RPBE run on B-for-Si substitution at the CSL interface of B20 CoSi(001) and TiN(111) (N-terminated), one solute atom per 1.15 nm², matched at 6:15 surface cells, rotated by 0°, TiN strained by 1.5% and -2.4% (remark: not checked against measurements; an idealized interface, with no sites tried inside the TiN; the host has moments that may be an artifact; the interface was relaxed in a higher electronic state; the solute relaxes over 1 Å off that site) finished: solute segregation energy to the energetically preferred site from a substitutional site in bulk CoSi (negative if bound) = -0.81 eV